Compound; Case; Theory; Remark; Film thickness from the topmost atom of the uncoated substrate to the topmost atom of the monolayer, ignoring hydrogen [Å]
bare (-111)-oriented monoclinic ZrO2 surface; ordered monolayer of the carboxylic acid C8H8O2 (R-COOH → RCOO* + H*, R = benzyl, H* on a surface anion), coverage 2.25 molecules nm⁻², 1 per surface cell; rev-vdW-DF2; this kind of calculation missed its lab check; 3.4
bare rutile TiO2(110); ordered monolayer of the carboxylic acid C19H38O2 (R-COOH → RCOO* + H*, R = octadecyl, H* on a surface anion), coverage 3.49 molecules nm⁻², 2 per surface cell; rev-vdW-DF2; "this kind of calculation missed its lab check; sensitive to the slab's thickness"; 15.8